{"formula": "Na2IrO4", "sg": "C2/m, #12", "case": "(001)-oriented surface, 5.2 Å thick film", "xc": "vdW-DF-cx", "net magnetic moment μ [μB per atom]": 0.1}
{"formula": "RhTe6Cl3", "sg": "R-3c, #167", "xc": "rVV10", "calculated maximum bandgap in the neighbourhood of the Fermi energy [eV]": 0.881, "calculated E_LUMO − E_HOMO [eV]": 0.881}
{"formula": "In2GeS", "sg": "I-42d", "case": "(110) surface, 8.5 Å film", "xc": "r²SCAN", "surface formation energy [J/m^2]": 0.5}
{"formula": "Zr4CuAs", "sg": "P4/mcc", "xc": "LDA", "near-Fermi-level density of states (DOS, window half-width ≈ 0.4 eV) [states/eV per atom]": 0.934}
{"formula": "Sc3MnS6", "sg": "R3", "case": "La substituting for Sc (site 1 of 3), 1 in 9", "xc": "r²SCAN", "a-axis lattice constant [Å]": 6.450, "cell length c [Å]": 17.31, "doped-site bond distance d_avg, averaged over the 6 nearest neighbours [Å]": 2.891, "change in average atomic volume [%]": 2.099}
{"formula": "Y4CSn2", "sg": "I4/mmm, #139", "xc": "AM05", "remark": "doubtful: it includes the strain energy of another functional's geometry", "enthalpy of formation [eV/atom]": -0.7}
{"formula": "MnRh6SiAs3", "sg": "P-6m2, #187", "case": "neutral Rh vacancy defect (4-fold site), 33-atom supercell, elemental reference states", "xc": "MACE-MPA-0 (machine-learned potential)", "energy of formation [eV]": 1.4}
{"formula": "Ti12Al6CN5", "sg": "P-31m, #162", "xc": "PET-OMat-S (machine-learned potential)", "enthalpy of formation [eV/atom]": -1.1}
{"formula": "Au6Cu7", "sg": "R-3m, #166", "xc": "r²SCAN", "near-Fermi-level density of states (DOS, window half-width ≈ 0.4 eV) [states/eV per atom]": 0.302}
{"formula": "stibnite Sb2S3", "sg": "Pnma, #62", "case": "Ni incorporated on the Sb sublattice (5-fold site), 1/16 substitution", "xc": "HSE", "remark": "doubtful", "calculated maximum bandgap in the neighbourhood of the Fermi energy [eV]": 0.770, "experimental value": "undoped Sb2S3 (Pnma): band gap = 1.7 eV (0 K)"}
{"formula": "B2 RuAl", "case": "Mo incorporated on the Ru sublattice, 1/16 substitution", "xc": "GGA-PBEsol", "ΔE_sub [eV]": 1.1}
{"formula": "CrIr3", "sg": "Pm-3m", "case": "Rh substituting for Ir, 1 in 24", "xc": "PBEsol+DMFT", "maximum long-time d-shell magnetic moment in the paramagnetic phase [μB]": 1.226, "maximum instantaneous local moment of a d shell [μB]": 2.352}
{"formula": "Mg2Rh", "sg": "Cmcm, #63", "case": "(010)-oriented surface, 13.6 Å thick film", "xc": "HSE", "E_vac − E_F [eV]": 3.7}
{"formula": "MgBiO3", "sg": "R3, #146", "case": "Na incorporated on the Mg sublattice (site 2 of 2), 1/8 substitution", "xc": "PET-OMat-S (machine-learned potential)", "ΔE_sub [eV]": 3.1}
{"formula": "Cr2WPt", "sg": "Ama2", "xc": "SevenNet-0 (machine-learned potential)", "enthalpy of formation [eV/atom]": -0.1}
{"formula": "YCu2O4", "sg": "C2/c, #15", "case": "Cd incorporated on the Cu sublattice, 1/8 substitution", "xc": "TM", "near-Fermi-level density of states (DOS, window half-width ≈ 0.4 eV) [states/eV per atom]": 0.261, "spin polarisation near the Fermi level [%]": 10.70, "net spin magnetisation per cell [μB]": 1.95, "maximum site-projected spin moment [μB]": 0.485}